Cd₂ZnBe₃S₄Se₂ (space group P1) | GGA-PBEsol | conduction-band effective mass: 0.25 m_0
MoSi2-type PdTi₂ (space group I4/mmm), +0.75% biaxial strain in the (110) plane | WC | electronic density of states near the Fermi level (within about 0.2 eV): 0.658 states/eV per atom | Fermi velocity averaged over the Fermi surface: 3.973 10⁵ m/s
A15 V3Si (space group Pm-3n), +1.6% uniaxial strain along [111], other dimensions held | r²SCAN | electronic density of states near the Fermi level (within about 0.2 eV): 1.434 states/eV per atom | E_strained − E_unstrained: 2.739 meV/atom | longitudinal stress in uniaxial tension (+) or compression (−): 4.425 GPa
CdFrCl₃ (space group Pm3̄m) | SG4 | V/N: 28.8 Å³/atom
KIn2TaSe4 (space group I-42m) | r²SCAN | V/N: 31.1 Å³/atom
BiLaK₂S₄ (space group P2/m) | HSE | E_f: -1.46 eV/atom
MgAgCsTe₂ (space group I4̄m2), -1.5% uniaxial strain along [100] | r²SCAN | static dielectric constant: 9.5
Ir3Ru (space group Pm-3m) | rSCAN (remark: doubtful) | Fermi velocity averaged over the Fermi surface: 6.627 10⁵ m/s
ordered In₀.₂Ga₀.₆Al₀.₂N (space group R3m), +0.8% biaxial strain in the (0001) plane | rVV10 | calculated minimum direct band gap: 0.758 eV
AgCs₅Br₄ (space group I4/mmm) | r2SCAN+D4 | minimum optical phonon frequency ω_min at the Γ point (imaginary modes negative): 13.14 1/cm | relative permittivity εr (electronic contribution, averaged over directions): 2.921 | static refractive index n(0) averaged over directions: 1.709
rhombohedral Bi (space group R-3m) | r2SCAN+D4 | electronic density of states near the Fermi level (within about 0.2 eV): 0.075 states/eV per atom
Ir2CuTa (space group Fm-3m) | HSE | minimum optical phonon frequency ω_min at the Γ point (imaginary modes negative): 163.0 1/cm